First-principles data

compound; symmetry; system; functional; remark; result
Co2 Cr2 Nb3 V1; I4mm, no. 107; -; BEEF-vdW; -; "near-Fermi-level density of states (DOS, window half-width ≈ 0.4 eV) 1.086 states/eV per atom; ΔE_mix vs. P4/mmm V2CrCo and P4/mmm Nb2CrCo 26.93 meV atom⁻¹"
As3 Ga5 In1 N3; P3m1, no. 156; C replacing N (C_N) (site 1 of 3), site fraction 1/12; revPBE0; doubtful; "cell spin magnetic moment 0.500 Bohr magnetons; maximum local spin moment 0.071 Bohr magnetons"
TaTi3V6Cu2; R3m; -; r²SCAN; -; "calculated density 7.287 g/cm^3; avg. NN distance rNN 2.583 angstrom; length of lattice vector a 4.860 angstrom; unit-cell parameter c 25.30 angstrom; average distance between Ti and its 16 nearest neighbours 2.943 angstrom; average distance between Ta and its 16 nearest neighbours 2.940 angstrom"
Au1 Ga1 Zn4; P4/mmm, no. 123; (110)-oriented surface, 9.7 Å slab; r²SCAN; doubtful; near-Fermi-level density of states (DOS, window half-width ≈ 0.2 eV) 0.261 states/eV per atom
NiCu2AgAl; Pm; -; MS-B86bl; doubtful: it includes the strain energy of another functional's geometry; ΔHf 0.07 eV atom⁻¹
Bi5 S9 Sb1; Cm, no. 8; -; r2SCAN+D3(BJ); -; "calculated density 6.229 g/cm^3; avg. NN distance rNN 2.736 angstrom; length of lattice vector a 20.77 angstrom; unit-cell parameter b 3.989 angstrom; unit-cell parameter c 9.647 angstrom; conventional-cell β 103.9 °"
Rh2PtIn; P4/mmm; Cd substituting for In, 1 in 8; AM05; -; near-Fermi-level density of states (DOS, window half-width ≈ 0.4 eV) 0.971 states/eV per atom
La2Zn4SnGe3; C222; Si substituting for Ge (4-fold site), 1 in 9; PBEsol; -; "length of lattice vector a 6.303 angstrom; unit-cell parameter b 6.305 angstrom; unit-cell parameter c 10.10 angstrom; mean dopant-site bond length (CN = 4) 2.555 angstrom; volume change per atom -0.551 %"
Nb1 S6 Sn2; C2/m, no. 12; sheet, 2-layer; LDA; -; near-Fermi-level density of states (DOS, window half-width ≈ 0.2 eV) 0.220 states/eV per atom
P1 Pb3 Zr5; P63/mcm, no. 193; O replacing P (O_P), site fraction 1/4; r²SCAN; -; near-Fermi-level density of states (DOS, window half-width ≈ 0.4 eV) 0.514 states/eV per atom
Ag1 Au2 Ga1 Sc4; R-3m, no. 166; -; HSE06; -; calculated E_gap 0.00 eV
Mn1 Pd2 Pt2 Zn3; Pmmm, no. 47; -; HSE06; -; calculated E_gap 0.00 eV